DFT (r2SCAN) run on ZrSi₂ (zirconium silicide) in Cmcm, platinum diffusing by the vacancy mechanism, substitutional on the Zr site, bound to V_Zr, lattice parameters c < a < b, chemical-potential bounds set by elemental phases or spontaneous vacancies, no competing compounds (remark: this method missed its lab check; diffusion in real samples may be far faster) finished: activation energy of diffusion with equilibrium vacancies (Zr-rich) = 6.53 eV, activation energy of diffusion with equilibrium vacancies (Si-rich) = 4.94 eV